| Compound | Symmetry | Method | Formation energy [eV atom⁻¹] |
|---|---|---|---|
| NaCa2Fe3O9 | P-3c1 | r2SCAN | -1.99 |
| Gd2Co3Be | R-3m | r2SCAN | -0.04 |
| Mn7Rh2 | C2/m | r2SCAN | -0.27 |
| Co2TeO6 | P312 | r2SCAN+U | -1.12 |
| RbFeZnP2 | I-4m2 | r2SCAN | -0.47 |
| NaAlTe2 | Pna21 | r2SCAN+rVV10 | -0.79 |
| Zr5HgSb3 | P63/mcm | r2SCAN | -0.75 |
| FeMo2O4 | C2/m | r2SCAN+U | -1.72 |